Task: estimate the r2SCAN+rVV10 result for pyridine adsorbed on bare hexagonal La2O3(0001) (coverage 0.83 per nm², intact).
Answer: d_min(N_ads-La_surf) 2.85 Å